HSE gives SrLaPd₂ (space group P4/mmm, No. 123) a D(E) averaged from about 0.2 eV below to about 0.2 eV above E_F of 0.558 states/eV per atom.
GGA-PBEsol predicts that IrPtNi₂Ge₂ (space group P4mm, No. 99) has a D(E) averaged from about 0.2 eV below to about 0.2 eV above E_F of 0.469 states/eV per atom, a G_VRH of 51.16 GPa, a polycrystalline Young's modulus (Hill) of 142.7 GPa, an elastic tensor component C11 of 270.0 GPa, an elastic tensor component C12 of 201.4 GPa and an elastic tensor component C13 of 183.4 GPa.
HSE gives Cu₂SnGeP₄ (space group I4̄, No. 82) a D(E) averaged from about 0.2 eV below to about 0.2 eV above E_F of 0.421 states/eV per atom.
GGA-PBEsol gives TaVIr2 (space group I-4m2) a D(E) averaged from about 0.2 eV below to about 0.2 eV above E_F of 0.868 states/eV per atom, a Fermi-surface average of v_F of 3.434 10⁵ m/s, a G_VRH of 104.3 GPa, a polycrystalline Young's modulus (Hill) of 280.2 GPa, an elastic tensor component C11 of 397.6 GPa and an elastic tensor component C12 of 295.8 GPa.
GGA-PBEsol predicts that In₄BAs₄Sb (space group R3m, No. 160) has a D(E) averaged from about 0.2 eV below to about 0.2 eV above E_F of 0.080 states/eV per atom, a G_VRH of 21.81 GPa, a polycrystalline Young's modulus (Hill) of 57.98 GPa, an elastic tensor component C11 of 79.03 GPa, an elastic tensor component C12 of 45.21 GPa and an elastic tensor component C13 of 36.17 GPa.
r2SCAN-L gives Ta₃ZrN₄ (space group P6̄m2, No. 187) a D(E) averaged from about 0.2 eV below to about 0.2 eV above E_F of 0.290 states/eV per atom.
r²SCAN gives RuAl (space group P4mm) (on the lattice of AgAl) (remark: doubtful: a control may not isolate what it is meant to, or may not be quite as described) a D(E) averaged from about 0.2 eV below to about 0.2 eV above E_F of 0.745 states/eV per atom.
HSE gives Zr2Co2Au (space group Immm) (remark: doubtful: it relaxed to a cell whose proportions differ from the given one's by over 8%) a D(E) averaged from about 0.2 eV below to about 0.2 eV above E_F of 0.510 states/eV per atom, an electron spin polarization in an energy window around E_F of -8.64 % and a largest single-site spin moment (m_max) of 1.690 Bohr magnetons.
HISS predicts that V₈Pd (space group I4/mmm, No. 139) has a D(E) averaged from about 0.2 eV below to about 0.2 eV above E_F of 0.692 states/eV per atom.
vdW-DF3-opt1 predicts that LaGaAl (space group P6̄m2, No. 187) has a D(E) averaged from about 0.2 eV below to about 0.2 eV above E_F of 0.645 states/eV per atom and a Fermi-surface average of v_F of 4.042 10⁵ m/s.
WC predicts that RhPdCuAl (space group F4̄3m, No. 216) (+2% (111) biaxial strain) has a D(E) averaged from about 0.2 eV below to about 0.2 eV above E_F of 0.282 states/eV per atom and a Fermi-surface average of v_F of 6.202 10⁵ m/s.
r²SCAN predicts that SrAuSi (space group Pmma) (remark: doubtful) has a D(E) averaged from about 0.2 eV below to about 0.2 eV above E_F of 0.310 states/eV per atom.
GGA-PBEsol gives ZrCoNiZn (space group F-43m) (+0.5% uniaxial strain along [111]) a D(E) averaged from about 0.2 eV below to about 0.2 eV above E_F of 0.830 states/eV per atom, a Fermi-surface average of v_F of 3.136 10⁵ m/s, an energy difference ΔE with respect to the unstrained lattice of 0.188 meV/atom and a stress along the uniaxial loading direction (positive for tension) of 0.939 GPa.
HSE gives face-centered cubic Ag (uniaxial [111] strain of +1.6%) a D(E) averaged from about 0.2 eV below to about 0.2 eV above E_F of 0.234 states/eV per atom and a Fermi-surface average of v_F of 16.18 10⁵ m/s.
HSE predicts that SnGe4 (space group R3m) (at 1.5 GPa) has a D(E) averaged from about 0.2 eV below to about 0.2 eV above E_F of 0.019 states/eV per atom.
HSE gives YScCdAg (space group P4mm, No. 99) a D(E) averaged from about 0.2 eV below to about 0.2 eV above E_F of 0.536 states/eV per atom and a Fermi-surface average of v_F of 4.886 10⁵ m/s.
GGA-PBEsol gives RhCu (space group I4₁/amd, No. 141) a D(E) averaged from about 0.2 eV below to about 0.2 eV above E_F of 1.346 states/eV per atom, a Fermi-surface average of v_F of 2.261 10⁵ m/s, a G_VRH of 81.47 GPa, a polycrystalline Young's modulus (Hill) of 218.2 GPa, an elastic tensor component C11 of 283.7 GPa and an elastic tensor component C12 of 199.4 GPa.
GGA-PBEsol predicts that TiAu₄ (space group I4/m, No. 87) (uniaxial [100] strain of +0.75%) has a D(E) averaged from about 0.2 eV below to about 0.2 eV above E_F of 0.666 states/eV per atom, an energy difference ΔE with respect to the unstrained lattice of 0.234 meV/atom and a stress along the uniaxial loading direction (positive for tension) of 0.735 GPa.
HSE gives Sc3Pt2Sn3 (space group P-62m) a D(E) averaged from about 0.2 eV below to about 0.2 eV above E_F of 0.345 states/eV per atom.
vdW-DF-cx predicts that Ga₃AlAs₂Bi₂ (space group Cmm2, No. 35) has a D(E) averaged from about 0.2 eV below to about 0.2 eV above E_F of 0.048 states/eV per atom.
GGA-PBEsol predicts that PdCu2 (space group C2/m) has a D(E) averaged from about 0.2 eV below to about 0.2 eV above E_F of 0.352 states/eV per atom.
HSE gives VNbMoP₃ (space group R3, No. 146) (+1.6% biaxial strain in (0001), no Poisson relaxation) a D(E) averaged from about 0.2 eV below to about 0.2 eV above E_F of 0.409 states/eV per atom, an energy difference ΔE with respect to the unstrained lattice of 9.283 meV/atom and a direction-averaged in-plane stress σ_ip (positive for tension) of 6.370 GPa.
DFT-LDA gives HfZr2Al (space group P4/mmm) a D(E) averaged from about 0.2 eV below to about 0.2 eV above E_F of 0.752 states/eV per atom.
r²SCAN gives TaCuPtPd (space group I-4m2) a D(E) averaged from about 0.2 eV below to about 0.2 eV above E_F of 0.862 states/eV per atom, a Fermi-surface average of v_F of 2.451 10⁵ m/s, a Drude plasma energy ħω_p averaged over directions of 4.079 eV, a Drude ħω_p (ab-plane component) of 4.664 eV, an intraband plasma frequency ω_p (E ∥ c) of 2.531 eV and a directionally averaged resistivity–mean free path product of 10.61 10⁻¹⁶ Ω m².
GGA-PBEsol predicts that TiIn₃N₄ (space group Pm, No. 6) has a D(E) averaged from about 0.2 eV below to about 0.2 eV above E_F of 0.438 states/eV per atom, a G_VRH of 41.03 GPa, a polycrystalline Young's modulus (Hill) of 111.5 GPa, a Poisson's ratio (Voigt–Reuss–Hill average) of 0.359, a longitudinal sound velocity v_l (polycrystalline) of 5.452 km/s and a speed of sound (shear waves, polycrystal) of 2.558 km/s.
HSE gives ScNiPdIn (space group F-43m) a D(E) averaged from about 0.2 eV below to about 0.2 eV above E_F of 0.423 states/eV per atom, a Fermi-surface average of v_F of 7.464 10⁵ m/s, a G_VRH of 47.09 GPa, a polycrystalline Young's modulus (Hill) of 125.7 GPa, a Poisson's ratio (Voigt–Reuss–Hill average) of 0.335 and a longitudinal sound velocity v_l (polycrystalline) of 4.806 km/s.
r2SCAN+D3(BJ) predicts that VMoSSe₃ (space group P3m1, No. 156) (in the unit cell of TaMoSSe₃) has a D(E) averaged from about 0.2 eV below to about 0.2 eV above E_F of 0.107 states/eV per atom, an electron spin polarization in an energy window around E_F of -10.97 % and a largest single-site spin moment (m_max) of 1.119 Bohr magnetons.
GGA-PBEsol predicts that YZnCuSi₂ (space group I4̄m2, No. 119) has a D(E) averaged from about 0.2 eV below to about 0.2 eV above E_F of 0.309 states/eV per atom, a G_VRH of 54.07 GPa, a polycrystalline Young's modulus (Hill) of 139.9 GPa, an elastic tensor component C11 of 190.5 GPa, an elastic tensor component C12 of 51.98 GPa and an elastic tensor component C13 of 86.92 GPa.
WC predicts that SrMg₂InSn (space group I4mm, No. 107) (strained +3.6% in shear between [110] and [001]) has a D(E) averaged from about 0.2 eV below to about 0.2 eV above E_F of 0.272 states/eV per atom.
GGA-PBEsol gives SrRuP (space group P4/nmm, No. 129) a D(E) averaged from about 0.2 eV below to about 0.2 eV above E_F of 0.587 states/eV per atom, a G_VRH of 32.73 GPa, a polycrystalline Young's modulus (Hill) of 78.63 GPa, an elastic tensor component C11 of 150.0 GPa, an elastic tensor component C12 of 48.02 GPa and an elastic tensor component C13 of 16.93 GPa.
r²SCAN gives Y₂Rh₂In (space group Immm, No. 71) a D(E) averaged from about 0.2 eV below to about 0.2 eV above E_F of 0.582 states/eV per atom, a Drude plasma energy ħω_p averaged over directions of 3.846 eV and a directionally averaged resistivity–mean free path product of 16.11 10⁻¹⁶ Ω m².
PBEsol+SOC predicts that Y2LuGaO (space group P4/mmm) (at 15 GPa) has a D(E) averaged from about 0.2 eV below to about 0.2 eV above E_F of 0.447 states/eV per atom.